Calculated properties

Crystal, Space group, System, Method, Remark, Result
Ni2Si, Pnma, "O trapped at a vacancy of Si, O next to 1 Si and 4 Ni", PBEsol on rescaled r²SCAN geometries, not checked against measurements, "ZPE-uncorrected E_bind(O_i–vacancy) with attraction taken as positive 0.72 eV; energy released when the vacancy captures an interstitial O atom (positive if exothermic, with r²SCAN zero-point correction) 0.71 eV"
NbAl3, #139, "O bound to the Al vacancy, energetically preferred Al site, 4 Al and 1 Nb in the coordination shell of O", RPBE on rescaled r²SCAN geometries, not checked against measurements; includes the vacancy's move to another kind of site, "ZPE-uncorrected E_bind(O_i–vacancy) with attraction taken as positive 0.56 eV; energy released when the vacancy captures an interstitial O atom (positive if exothermic, with r²SCAN zero-point correction) 0.55 eV"
WC, P-6m2, "O trapped at a vacancy of C, O next to 6 W and 8 C", RPBE on rescaled r²SCAN geometries, not checked against measurements, "ZPE-uncorrected E_bind(O_i–vacancy) with attraction taken as positive 6.20 eV; energy released when the vacancy captures an interstitial O atom (positive if exothermic, with r²SCAN zero-point correction) 6.25 eV"
Ni3Si, #221, "O bound to the Si vacancy, oxygen with 4 Ni in its first coordination shell", r²SCAN+rVV10 on rescaled r²SCAN geometries, not checked against measurements, "ZPE-uncorrected E_bind(O_i–vacancy) with attraction taken as positive 1.51 eV; energy released when the vacancy captures an interstitial O atom (positive if exothermic, with r²SCAN zero-point correction) 1.55 eV"
Ta2N, #162, "O bound to the N vacancy, most stable of the nonequivalent N vacancy sites, O neighboring 6 Ta", r²SCAN+rVV10 on rescaled r²SCAN geometries, not checked against measurements, "ZPE-uncorrected E_bind(O_i–vacancy) with attraction taken as positive 1.87 eV; energy released when the vacancy captures an interstitial O atom (positive if exothermic, with r²SCAN zero-point correction) 1.87 eV"
RuAl, #221, "O bound to the Al vacancy, O coordination: 2 Al + 2 Ru, one Ru atom shifted from Ru site to Al site", r²SCAN+rVV10 on rescaled r²SCAN geometries, "not checked against measurements; the lone vacancy reconstructs, with one Ru atom moved from its own site to a site of Al", "ZPE-uncorrected E_bind(O_i–vacancy) with attraction taken as positive 0.85 eV; energy released when the vacancy captures an interstitial O atom (positive if exothermic, with r²SCAN zero-point correction) 0.87 eV"
TaN, #187, "O bound to the N vacancy, oxygen with 6 Ta and 8 N in its coordination shell", RPBE on rescaled r²SCAN geometries, not checked against measurements, "ZPE-uncorrected E_bind(O_i–vacancy) with attraction taken as positive 5.36 eV; energy released when the vacancy captures an interstitial O atom (positive if exothermic, with r²SCAN zero-point correction) 5.41 eV"
CoSi, #198, "O bound to the Si vacancy, oxygen with 1 Si and 3 Co in its coordination shell", RPBE on rescaled r²SCAN geometries, not checked against measurements, "ZPE-uncorrected E_bind(O_i–vacancy) with attraction taken as positive 1.91 eV; energy released when the vacancy captures an interstitial O atom (positive if exothermic, with r²SCAN zero-point correction) 1.93 eV"
CoAl, #221, "O bound to the Al vacancy, O surrounded by 1 Co and 4 Al, one Co atom transferred from the Co to the Al sublattice", r²SCAN+rVV10 on rescaled r²SCAN geometries, "not checked against measurements; run without spin, though r2SCAN would give the crystal moments; run without spin, though it lies lower with spin", "ZPE-uncorrected E_bind(O_i–vacancy) with attraction taken as positive 1.96 eV; energy released when the vacancy captures an interstitial O atom (positive if exothermic, with r²SCAN zero-point correction) 1.96 eV"
Pt, Fm-3m, "O trapped at a vacancy, O next to 3 Pt", RPBE on rescaled r²SCAN geometries, "not checked against measurements; run without spin, though r2SCAN would give the crystal moments", "ZPE-uncorrected E_bind(O_i–vacancy) with attraction taken as positive 0.97 eV; energy released when the vacancy captures an interstitial O atom (positive if exothermic, with r²SCAN zero-point correction) 0.98 eV"
Ni2Al3, #164, "O bound to the Ni vacancy, oxygen with 4 Al in its first coordination shell", r²SCAN+rVV10 on rescaled r²SCAN geometries, not checked against measurements, "ZPE-uncorrected E_bind(O_i–vacancy) with attraction taken as positive 1.09 eV; energy released when the vacancy captures an interstitial O atom (positive if exothermic, with r²SCAN zero-point correction) 1.09 eV"
TaC, #225, "O bound to the C vacancy, oxygen with 6 Ta in its first coordination shell", PBEsol on rescaled r²SCAN geometries, not checked against measurements, "ZPE-uncorrected E_bind(O_i–vacancy) with attraction taken as positive 4.86 eV; energy released when the vacancy captures an interstitial O atom (positive if exothermic, with r²SCAN zero-point correction) 4.93 eV"
TiSi, #62, "O bound to the Ti vacancy, oxygen with 1 Si and 2 Ti in its coordination shell", RPBE on rescaled r²SCAN geometries, not checked against measurements, "ZPE-uncorrected E_bind(O_i–vacancy) with attraction taken as positive 0.97 eV; energy released when the vacancy captures an interstitial O atom (positive if exothermic, with r²SCAN zero-point correction) 0.99 eV"
Cu, #225, "vacancy-trapped oxygen, oxygen with 4 Cu in its first coordination shell", PBEsol on rescaled r²SCAN geometries, not checked against measurements, "ZPE-uncorrected E_bind(O_i–vacancy) with attraction taken as positive 0.99 eV; energy released when the vacancy captures an interstitial O atom (positive if exothermic, with r²SCAN zero-point correction) 1.02 eV"
Al3Sc, #221, "O bound to the Sc vacancy, oxygen with 3 Al in its first coordination shell", r²SCAN, not checked against measurements, ZPE-uncorrected E_bind(O_i–vacancy) with attraction taken as positive 0.25 eV; interstitial O–vacancy binding energy including zero-point energy (positive = attractive) 0.25 eV
PtAl2, #225, "O bound to the Al vacancy, O with 3 Al neighbors, one Pt vacates its site to form the antisite Pt_Al", r²SCAN+rVV10 on rescaled r²SCAN geometries, "not checked against measurements; a lower, broken-up form of the interstitial isn't counted", "ZPE-uncorrected E_bind(O_i–vacancy) with attraction taken as positive 1.03 eV; energy released when the vacancy captures an interstitial O atom (positive if exothermic, with r²SCAN zero-point correction) 1.03 eV"